DFT results

Within DFT-r2SCAN, YZrIr2Al [I-4m2] is found to have a volume of 19.9 Å³/atom.